Formula  System  Method  Remark  Result
the reaction AlH2F* → AlH2* + F* on Al/Co-terminated CoAl(110)  -  r²SCAN+rVV10//rev-vdW-DF2  this method puts whole depositions too far uphill; the slab's lower magnetic state isn't used  reaction energy relative to isolated adsorbed species, without coadsorbate interactions 1.42 eV
W(110), with half a layer of O in threefold hollows (2×1)  reaction aniline → NHPh* + H* (by N-H scission, with the H going to the surface's O), 1.13 nm² cell  r²SCAN+rVV10  not checked against measurements  ΔE, separated reactants → adsorbed products, annealed surface -0.84 eV
reaction Al(CH2CHCH2)(N(CH3)2)2* → Al(N(CH3)2)2* + CH2CHCH2* on Al/Ir-terminated IrAl(110)  -  rev-vdW-DF2  this method puts whole depositions too far uphill  reaction energy relative to isolated adsorbed species, without coadsorbate interactions -0.69 eV
the reaction NH* → H* + N* on Rh(111) precovered with 7.9 NH per nm²  1.01 nm² cell  optB88-vdW//rev-vdW-DF2  not checked against measurements  reaction energy relative to isolated adsorbed species, without coadsorbate interactions 0.35 eV